Calculated properties

Q: What does HSE06 + spin-orbit coupling give for holes in Na14Cd2O9 in P-3 (remark: The holes are so heavy that they may hop rather than move in bands, which the calculation assumes)?
A: The Seebeck coefficient at 300 K (doping 1e+18 per cm³) is 826 μV/K, the Seebeck coefficient at 300 K (doping 1e+19 per cm³) is 627 μV/K, the Seebeck coefficient at 300 K (doping 1e+20 per cm³) is 429 μV/K and the Seebeck coefficient at 300 K (doping 1e+21 per cm³) is 234 μV/K.